Simulation summary

NiPt (R3̄m), +1.5% biaxial strain in the (10-10) plane by DFT (r2SCAN) → total magnetic moment per atom 0.57 Bohr magnetons per atom; vs observed: unstrained NiPt (disordered, Fm-3m): saturation moment per atom 0.25 μB (disordered, vibrating sample magnetometer)
AuNi2Zn (I-4m2), on the lattice of AuCu2Zn by DFT (r2SCAN) → total magnetic moment per atom 0.19 Bohr magnetons per atom
Al₂Fe₅ (R3̄m) by r2SCAN-L → total magnetic moment per atom 1.51 Bohr magnetons per atom
Fe₂MgY₃ (P4/mmm) by DFT (LDA) (remark: doubtful) → total magnetic moment per atom 0.00 Bohr magnetons per atom
Cs₂F₆KMo (Fm3̄m) by BEEF-vdW → total magnetic moment per atom 0.30 Bohr magnetons per atom
Ni5In (P-62m) by DFT (r2SCAN) → total magnetic moment per atom 0.37 Bohr magnetons per atom
FeSn₂ (Fmmm) by DFT (LDA) → total magnetic moment per atom 0.00 Bohr magnetons per atom
FePt₈Ru₃ (C2/m) by AM05 (remark: not the ground state; doubtful) → total magnetic moment per atom 0.34 Bohr magnetons per atom
MnO (Cmc2₁) by B3PW91 → total magnetic moment per atom 0.00 Bohr magnetons per atom
Hg₂MnS₂Se₂Zn (P1), +1.5% biaxial strain in the (001) plane by DFT (LDA) → total magnetic moment per atom 0.00 Bohr magnetons per atom
Ga₄Mn (Im3̄m), at 4 GPa by rSCAN → total magnetic moment per atom 0.00 Bohr magnetons per atom
CuO₄S (I4̄), on the lattice of AgSO4 by r2SCAN+D4 → total magnetic moment per atom 0.17 Bohr magnetons per atom
FeIr₃ (P2/m) by PBEsol+SOC → total magnetic moment per atom 0.00 Bohr magnetons per atom
Co₂In₂Ni (R3m), on the lattice of Co2NiAl2 by DFT (r2SCAN) → total magnetic moment per atom 0.50 Bohr magnetons per atom
IrO₆PbRu (P312), at 8 GPa by DFT (LDA) → total magnetic moment per atom 0.00 Bohr magnetons per atom
MnFe2Pb3 (Cmmm) by vdW-DF-cx → total magnetic moment per atom 1.29 Bohr magnetons per atom
corundum-type Mn2O3 (R-3c) by LAK → total magnetic moment per atom 1.60 Bohr magnetons per atom
F₂Mn₂OSr₂Te₂ (I4/mmm), -1.5% uniaxial strain along [110] by sX-LDA → total magnetic moment per atom 0.00 Bohr magnetons per atom
CrIr3 (Pm-3m), +2% uniaxial strain along [111] by SCAN → total magnetic moment per atom 0.36 Bohr magnetons per atom
AlNi₇ (I4/mmm), -1.5% biaxial strain in the (100) plane by DFT (r2SCAN) → total magnetic moment per atom 0.46 Bohr magnetons per atom
Fe₅Ge (C2/m) by DFT (r2SCAN) → total magnetic moment per atom 2.15 Bohr magnetons per atom
FeRhNi (I4mm) by DFT-PBEsol → total magnetic moment per atom 1.09 Bohr magnetons per atom
STeTi (P6̄m2), at 4.5 GPa by r2SCAN+D3(BJ) → total magnetic moment per atom 0.03 Bohr magnetons per atom
CrPt₄V (Pmmm), +3% uniaxial strain along [010], other dimensions held by DFT-PBEsol → total magnetic moment per atom 0.16 Bohr magnetons per atom
Cl₅CuFr₂ (P4/mmm) by AM05 → total magnetic moment per atom 0.07 Bohr magnetons per atom
CdMnO₂Se₂Sr₂ (Cm) by DFT-PBEsol → total magnetic moment per atom 0.00 Bohr magnetons per atom
SrVO2 (R-3m) by HSEsol (remark: not the ground state) → total magnetic moment per atom 0.75 Bohr magnetons per atom
Cu3Au-type Ni₃Pt, +2% biaxial strain in the (110) plane by HSEsol (remark: doubtful: the cells may be in different spin or electronic states, so their differences needn't come from the stated change) → total magnetic moment per atom 0.80 Bohr magnetons per atom; vs observed: unstrained Ni3Pt (Cu3Au type, Pm-3m): saturation moment per atom 0.415 μB (0 K, ordered state)
Co₂GaGe (Fm3̄m), +1.5% biaxial strain in the (001) plane by DFT (r2SCAN) → total magnetic moment per atom 0.37 Bohr magnetons per atom
CuNd₂Pt (Amm2) by hybrid DFT (HSE06) → total magnetic moment per atom 1.69 Bohr magnetons per atom
Cu₃PtRh₂ (P3m1), on the lattice of Ru3Rh2Pt by hybrid DFT (HSE06) → total magnetic moment per atom 0.25 Bohr magnetons per atom
CN₂Ni (R3̄m), -4.5% biaxial strain in the (0001) plane by hybrid DFT (HSE06) → total magnetic moment per atom 0.00 Bohr magnetons per atom